DFT results

## ceria (CeO2) (Fm-3m, no. 225), -0.75% uniaxial strain along [001]
GGA-PBEsol results
energy relative to the unstrained cell: 0.807 meV/atom
uniaxial stress, positive in tension: -2.314 GPa

## Al3PtHf2 (Cmmm, no. 65)
DFT-LDA results
volume: 16.6 Å³/atom

## ordered Sc0.75Al0.25N (I4/mmm, no. 139), -1% biaxial strain in the (001) plane
mBEEF results
energy relative to the unstrained cell: 2.655 meV/atom
mean in-plane stress, positive in tension: -4.369 GPa

## GaRhRuTa (F-43m, no. 216), on the lattice of ZrRuRhGa
HSE results
remark: without LO-TO splitting
highest zone-center phonon: 172 cm-1

## GaCo2Hf (Fm-3m, no. 225), -2% uniaxial strain along [111]
LDA (VWN) results
density of states within about 0.2 eV of the Fermi level: 0.654 states/eV per atom
mean Fermi velocity: 2.872 10⁵ m/s
spin polarisation near the Fermi level: 23.69 %
largest spin moment on one atom: 0.439 μB

## GaAl2P2As (P3m1)
PBEsol on HSE06 bands + spin-orbit coupling results
hole mobility at 300 K (in the basal plane): 277.4 cm²/(V s)
hole mobility at 300 K (along c): 52.10 cm²/(V s)
hole mobility at 300 K (in the strained plane, on average): 277.4 cm²/(V s)
hole mobility at 300 K (normal to the strained plane): 52.10 cm²/(V s)

## AuKRbAs (P21/m, no. 11)
MS2 results
remark: doubtful: it includes the strain energy of another functional's geometry
formation energy: -0.48 eV/atom

## hexagonal close-packed titanium, -1% uniaxial strain along [11-20]
r²SCAN results
remark: without LO-TO splitting
highest zone-center phonon: 169 cm-1

## V3Ta2HfC3 (P3m1, no. 156)
GGA-PBEsol results
theoretical band gap: 0.00 eV

## AlZn2AgS4 (I-42m, no. 121)
GGA-PBEsol results
hole mass (harmonic mean over directions): 0.531 m_e
shear modulus (Hill average): 28.06 GPa
Young's modulus (Hill average): 75.08 GPa
elastic constant C11: 100.5 GPa
elastic constant C12: 65.21 GPa

## Ta2NiSi2 (Immm)
GGA-PBEsol results
bulk modulus: 231 GPa

## AlGaTeS (P3m1, no. 156)
r2SCAN+rVV10 results
volume: 26.1 Å³/atom

## chalcopyrite CuAlS2 (I-42d)
TM results
formation energy: -0.79 eV/atom

## BiCaAsO6 (P312, no. 149)
GGA-PBEsol results
elastic constant C13: 52.59 GPa
elastic constant C33: 111.6 GPa
elastic constant C44: 41.87 GPa
Poisson's ratio (Hill average): 0.292
longitudinal speed of sound in a polycrystal: 5.348 km/s
transverse speed of sound in a polycrystal: 2.898 km/s

## Tl2AsBi (I-42d, no. 122)
DFT-LDA results
volume: 34.0 Å³/atom

## CoLuPO (P4/nmm, no. 129), -1.5% biaxial strain in the (001) plane
rMS-RPBEl results
density of states within about 0.2 eV of the Fermi level: 0.246 states/eV per atom
spin polarisation near the Fermi level: 40.08 %
largest spin moment on one atom: 0.454 μB

## Ga5In2As6Sb (R3m, no. 160)
r²SCAN results
formation energy: -0.38 eV/atom

## In2Y2Se5S (Cm, no. 8)
r2SCAN+D3(BJ) results
lattice constant a: 20.46 Å
lattice constant b: 4.115 Å
lattice constant c: 7.123 Å
density: 4.927 g/cm³
mean distance to the nearest neighbour: 2.636 Å
β of the conventional cell: 110.3 °

## SnWTa2S8 (P3m1, no. 156), on the lattice of Ta2WSnSe8
rVV10 results
lowest optical phonon at the zone centre (negative if imaginary): -85.31 cm⁻¹

## SnNbSr2O6 (I4/m, no. 87)
GGA-PBEsol results
remark: without LO-TO splitting
highest zone-center phonon: 624 cm-1

## LaNi2P2 (I4/mmm)
MACE-MPA-0 (machine-learned potential) results
formation energy: -1.01 eV/atom

## Co3N (P6322), -0.75% uniaxial strain along [0001]
r²SCAN results
density of states within about 0.2 eV of the Fermi level: 0.925 states/eV per atom
spin polarisation near the Fermi level: -67.60 %
largest spin moment on one atom: 1.311 μB
energy relative to the unstrained cell: 0.314 meV/atom
uniaxial stress, positive in tension: -1.458 GPa

## La2AuZnAg2 (Cm)
MACE-MPA-0 (machine-learned potential) results
remark: doubtful: the cell and its end members may not have kept one structure
energy of mixing from La2AuAg3 and La2AuZn3 in the Pmm2 structure: -12.29 meV/atom

## AgHI2 (I4/mcm, no. 140)
SevenNet-0 (machine-learned potential) results
volume: 27.9 Å³/atom

## AuRb2As (Cmcm, no. 63)
PET-OMAD-S+D3(BJ) (machine-learned potential) results
shear modulus (Hill average): 10.91 GPa
Young's modulus (Hill average): 28.63 GPa
Poisson's ratio (Hill average): 0.312
longitudinal speed of sound in a polycrystal: 2.509 km/s
transverse speed of sound in a polycrystal: 1.312 km/s
elastic Debye temperature: 142.2 K

## NbK2F4 (I4/mmm, no. 139)
PET-MAD-S 1.6 (machine-learned potential) results
formation energy: -2.54 eV/atom

## BaHfP2O8 (C2/m)
G0W0+BSE results
binding energy of the lowest direct exciton: 1.557 eV
energy of the lowest bright exciton: 6.824 eV
refractive index at 589 nm with excitons: 1.680

## IrLaAs2 (R-3m, no. 166)
HSE results
density of states within about 0.2 eV of the Fermi level: 0.042 states/eV per atom

## NiAs-type ScTe (P63/mmc)
MACE-MPA-0 (machine-learned potential) results
remark: without LO-TO splitting
highest zone-center phonon: 181 cm-1

## HgGa4Sb4Te (R3m)
HSE results
theoretical smallest direct gap: 0.453 eV

## HgLi2SiTe4 (I-42m, no. 121)
PET-OMat-S (machine-learned potential) results
shear modulus (Hill average): 12.14 GPa
Young's modulus (Hill average): 31.40 GPa
elastic constant C11: 39.50 GPa
elastic constant C12: 23.20 GPa
elastic constant C13: 17.67 GPa
elastic constant C33: 33.61 GPa

## Hg3S2Se (Cmc21, no. 36), on the lattice of Cd3S2Se
HSEsol results
theoretical band gap: 0.22 eV